Simulation summary

Si_Zn near the a-Al₂O₃/a-InGaZn₄O₇ interface, 2.6 Å from interface 1 on the amorphous InGaZn₄O₇ side | HSE06 (remark: one site in one model; shallow levels aren't counted) | stable charge across the gap of amorphous InGaZn4O7: 2 e
V_O defect in the interface region of a-HfO₂ on a-InGaZn₄O₇, site with 2 Hf and 1 Zn neighbors in amorphous InGaZn₄O₇, 0.1 Å away from interface 2 | HSE06 (remark: one site in one model; shallow levels aren't counted; a lower structure may be missing) | stable charge across the gap of amorphous InGaZn4O7: 2 e